{"compound": "(001) yttrium niobate surface", "space_group": "P2/c, #13", "system": "film thickness 5.3 Å", "method": "HSE06@PBE", "CBM depth below vacuum [eV]": 2.4}
{"compound": "Hf₃S₅Se", "space_group": "R3, #146", "system": "two-dimensional crystal, 3 layers thick", "method": "r2SCAN", "CBM depth below vacuum [eV]": 5.1}